Calculated properties

r2SCAN+rVV10 predicts that AuH3SBr3 in Pc, #7 has an average Bader volume of Au of 21.1 Å3, an average Bader volume of H of 5.2 Å3, an average Bader volume of S of 24.6 Å3 and an average Bader volume of Br of 33.7 Å3. r2SCAN predicts that Sr3MoO6 in C2/m, #12 has an electron DOS mass m_de of 1.3 m_0, a N_c at room temperature of 3.9e+19 per cm³, an energy separation between the two lowest conduction bands of 0.55 eV, an effective mass of holes of 2.9 m_0, a m_h* (DOS) of 2.9 m_0 and a valence-band effective DOS at room temperature of 1.2e+20 per cm³. r2SCAN gives Sc3Mg3Rh2 in P-62m, #189 a shortest Sc–Rh bond length of 2.76 Å and a shortest Mg–Rh bond length of 2.97 Å. r2SCAN shifted to the HSE06 gap gives BiCu2AlS4 in I-42m, #121 an ordinary refractive index at 589 nm of 3.30 and a refractive index at 589 nm for light polarized along c of 2.98. r2SCAN+rVV10 gives Rb2Ga2Sb2Se in C2/m, #12 an average electron effective mass of 0.26 m_0. r2SCAN gives Sc3ZrS4 in P2/c, #13 a density of states at the Fermi energy of 0.51 per eV per atom. r2SCAN predicts that YbRhGe in Pnma, #62 has a ρλ along the worst axis of 26.4 ×10⁻¹⁶ Ω m². r2SCAN+rVV10 predicts that Rb2NdYS4 in P2/m, #10 has an electron DOS mass m_de of 1.2 m_0, a N_c at room temperature of 3.2e+19 per cm³, an energy separation between the two lowest conduction bands of 0.01 eV, an effective mass of holes of 0.92 m_0, a m_h* (DOS) of 1.8 m_0 and a valence-band effective DOS at room temperature of 5.8e+19 per cm³.